According to DFT-LDA, Ga₇AlP₇As in Cm, #8 has a calculated largest spacing between adjacent energy levels near the Fermi level of 1.380 eV and a calculated HOMO-LUMO energy gap ΔE_HL of 1.380 eV.